Calculated properties

ZrMnIr (Imma, #74), +0.75% biaxial strain in the (001) plane; PBEsol+DMFT; maximum long-time d-shell magnetic moment in the paramagnetic phase: 1.959 Bohr magnetons; instantaneous d-shell moment (maximum over sites): 2.693 Bohr magnetons
Hf6RhPb2 (P-62m, #189); PBEsol+DMFT; maximum long-time d-shell magnetic moment in the paramagnetic phase: 0.000 Bohr magnetons; instantaneous d-shell moment (maximum over sites): 1.253 Bohr magnetons; quasiparticle mass enhancement factor m*/mb: 1.005
Pt12CuNi2 (I4/m, #87); PBEsol+DMFT; maximum long-time d-shell magnetic moment in the paramagnetic phase: 0.387 Bohr magnetons; instantaneous d-shell moment (maximum over sites): 1.048 Bohr magnetons; quasiparticle mass enhancement factor m*/mb: 1.225
TiAl2Pt (P4/mmm, #123); PBEsol+DMFT; maximum long-time d-shell magnetic moment in the paramagnetic phase: 0.161 Bohr magnetons; instantaneous d-shell moment (maximum over sites): 1.641 Bohr magnetons; quasiparticle mass enhancement factor m*/mb: 1.140
CaRhCoP2 (I-4m2, #119), -0.75% biaxial strain in the (100) plane; PBEsol+DMFT; maximum long-time d-shell magnetic moment in the paramagnetic phase: 0.358 Bohr magnetons; instantaneous d-shell moment (maximum over sites): 1.401 Bohr magnetons; quasiparticle mass enhancement factor m*/mb: 1.443
TiTaFeCo (F-43m, #216), -3% biaxial strain in the (001) plane; PBEsol+DMFT; maximum long-time d-shell magnetic moment in the paramagnetic phase: 0.514 Bohr magnetons; instantaneous d-shell moment (maximum over sites): 1.720 Bohr magnetons; quasiparticle mass enhancement factor m*/mb: 1.608
NbCo2 (P63/mmc, #194), -1.5% uniaxial strain along [0001]; PBEsol+DMFT; maximum long-time d-shell magnetic moment in the paramagnetic phase: 0.341 Bohr magnetons; instantaneous d-shell moment (maximum over sites): 1.751 Bohr magnetons; quasiparticle mass enhancement factor m*/mb: 1.423
Mn2CoSi3 (Cmmm, #65); PBEsol+DMFT; maximum long-time d-shell magnetic moment in the paramagnetic phase: 1.419 Bohr magnetons; instantaneous d-shell moment (maximum over sites): 2.273 Bohr magnetons